We ran HSE06 hybrid DFT on a substitutional vanadium impurity at the Si site paired with the Si vacancy in 4H-silicon carbide (on the hexagonal site of Si and the quasi-cubic site of Si, net spin 0 μB at charge +1 and 1 μB at charge 0, in a metastable form at charge +1) (remark: the same atoms are lower as another defect; the spin is unsure; may be a broken-symmetry spin state) and found that its (+1/0) thermodynamic transition level above the valence band edge is 0.07 eV and its donor ionization energy (+1/0) is 3.07 eV.